Computed values

crystal	space group	functional	formation energy [eV per atom]
La4Ir2Br	R-3m	r2SCAN+rVV10	-1.0
calcium gallium antimonide (CaGaSb)	#63	r2SCAN+rVV10	-0.8
sodium silver fluoride (Na3AgF6)	#14	r2SCAN	-2.3
PaI4F	I4/m	r2SCAN+rVV10	-1.6
Ni-Ir-Sn compound Ni4IrSn	#12	r2SCAN	0.0
Ti-Au-Zn compound TiAu5Zn4	#47	r2SCAN	-0.3
Ga2SnBi2	P4/mbm	r2SCAN+rVV10	0.2
C20H28N6O6S2	P-1	r2SCAN+rVV10	-0.3
La-Ni-Ga compound LaNi2Ga	#51	r2SCAN	-0.5
Pd5Pt6Sb	Immm	r2SCAN	-0.1
Sr6Ga2Al	Immm	r2SCAN	-0.2
Mn-Pd-In compound MnPd6In3	#11	r2SCAN	-0.5
palladium bismuth antimonide (Pd6BiSb)	#123	r2SCAN	-0.3
manganese vanadium oxide (Mn2V4O9)	#15	r2SCAN+U	-2.4
Mn3Au7	C2/m	r2SCAN	-0.2
Ru2GeP	#14	r2SCAN	-0.5